Simulation summary

According to r2SCAN+rVV10, a surface Si atom (bonded to Ge and Si, and to 2 O of the adsorbate; 2.9 Å below the adsorbate-free surface's top heavy atom) beside reacted O3 (split into 2 × O (on Si) and O (on Ge and Si)) on chlorine-passivated Si0.5Ge0.5(100)-2×1 surface (one Cl on each dimer atom) (coverage 0.82 per nm²) (remark: one random arrangement of the alloy; other products may be lower) has an interatomic distance between bonded Si and Ge atoms of 2.33 Å, a Si–Si bond length of 2.38 Å, a shortest surface–adsorbate Si–O distance of 1.62 Å and a maximum bond length r_max(Si–O_ads) of 1.63 Å.